First-principles data

Calculations on Ca₂ZnGa₇ (space group P4̄m2) with PBEsol, harmonic yield a minimum PBEsol ω_opt at Γ (< 0 if imaginary) of 21 cm⁻¹, an ω_max(Γ) (PBEsol, no NAC) of 252 cm⁻¹, a lowest cell-doubling zone-boundary phonon frequency from PBEsol (imaginary frequencies given as negative) of -19 cm⁻¹, a PBEsol minimum phonon frequency ω_min (negative if imaginary, otherwise set to 0) of -19 cm⁻¹ and a highest phonon frequency calculated with PBEsol of 260 cm⁻¹.